First-principles data

| formula | space group | case | method | remark | quadrupolar coupling constant CQ of ¹¹⁵In [MHz] | net unpaired spin inside the atomic Voronoi polyhedron [electrons] |
|---|---|---|---|---|---|---|
| IGZO | P2/m | point defect Os_Ga, Ga and Zn ordered in rows, charge +2, spin 1/2, about Cs symmetry, nucleus: In with 6 O at 2.15 to 2.28 Å, 3.72 Å from the atom with the most spin | DD-PBE0 on HSE06 geometries | - | 202 | 0.000 |
| bixbyite In2O3 | Ia-3 | Ru on In's site, charge +2, spin 3/2, on the In site with 6 O at a mean 2.18 Å, about S6 symmetry, nucleus: In with 6 O at 2.11 to 2.24 Å, 3.85 Å from the atom with the most spin, mean of 6 alike | r2SCAN on HSE06 geometries | - | -133 | 0.002 |
| alpha-Al2O3 | R-3c | In on Al's site, charge -1, spin 1/2, about C3 symmetry, nucleus: In with 6 O at 2.10 to 2.34 Å, part of the defect and with the most spin | DD-PBE0 on HSE06 geometries | this charge is never the stable one | 147 | 0.413 |